According to WC, the CuAlSeTe (010) surface [Cc, #9] (film 8.2 angstroms in thickness) has a calculated smallest direct gap of 1.627 eV.

At the HSE06 level, the (11-20) surface of CsO3Br [R3m] (16.1 Å film) shows a calculated smallest direct gap of 6.035 eV.